Computed values

At the r2SCAN level, germanium in the (001) face of silicon at −2.3 percent strain with the antimony chemical potential set to Δμ = −0.12 eV shows an E_surf of 0.453 J/m^2, a clearing potential Δμ_clear of -1.01 eV, a distance to the nearest boundary in the phase diagram of 0.89 eV and a segregation energy E_seg of -0.0570 eV.